DFT results

With DFT-LDA, we obtain for NbMoSSe3 [P3m1] a density of states within about 0.2 eV of the Fermi energy of 0.469 states/eV per atom.
Calculations on TiNbAlC [P-6m2] (+0.8% equibiaxial strain in (0001)) with GGA-PBEsol yield a density of states within about 0.2 eV of the Fermi energy of 0.354 states/eV per atom, an energy relative to the unstrained structure of 1.854 meV/atom and an avg. in-plane stress (+ = tension) of 2.843 GPa.
With r2SCAN meta-GGA, we obtain for PdCd2 [I4/mcm] (remark: doubtful) a density of states within about 0.2 eV of the Fermi energy of 0.240 states/eV per atom.
With GGA-PBEsol, we obtain for Hf₃Pt [P6₃/mmc] (under 5 GPa pressure) a density of states within about 0.2 eV of the Fermi energy of 1.003 states/eV per atom.
With GGA-PBE, we obtain for Sr₂TiNbO₆ [I4/m] (+1% equibiaxial strain in (001)) a density of states within about 0.2 eV of the Fermi energy of 0.227 states/eV per atom, an energy relative to the unstrained structure of 2.224 meV/atom and an avg. in-plane stress (+ = tension) of 2.983 GPa.
With r2SCAN meta-GGA, we obtain for MoNb₂N₃ [P-3m1] a density of states within about 0.2 eV of the Fermi energy of 0.553 states/eV per atom.
Calculations on TiTaW₂N₄ [P2/m] (under 2.5 GPa pressure) with GGA-PBE yield a density of states within about 0.2 eV of the Fermi energy of 0.528 states/eV per atom.
Calculations on VGeSi [F222] with r²SCAN+rVV10 yield a density of states within about 0.2 eV of the Fermi energy of 0.516 states/eV per atom.
With GGA-PBEsol, we obtain for Ta₂W₂CN [P2/m] (-0.75% axial strain in the [100] direction) a density of states within about 0.2 eV of the Fermi energy of 0.427 states/eV per atom, an energy relative to the unstrained structure of 0.709 meV/atom and a σ_uniaxial (tensile > 0) of -2.451 GPa.
With GGA-PBEsol, we obtain for NiZnSe₂ [R-3m] (-1.6% equibiaxial strain in (0001)) a density of states within about 0.2 eV of the Fermi energy of 0.545 states/eV per atom, an avg. Fermi velocity vF of 5.522 10⁵ m/s, an energy relative to the unstrained structure of 3.687 meV/atom and an avg. in-plane stress (+ = tension) of -2.373 GPa.
Calculations on delta-AuSn [P63/mmc] (+3% biaxial strain in the (10-10) plane) with GGA-PBEsol yield a density of states within about 0.2 eV of the Fermi energy of 0.335 states/eV per atom, an avg. Fermi velocity vF of 11.11 10⁵ m/s and an avg. in-plane stress (+ = tension) of 2.585 GPa.
Calculations on TaPbS₂ [P6₃/mmc] with GGA-PBE yield a density of states within about 0.2 eV of the Fermi energy of 0.338 states/eV per atom.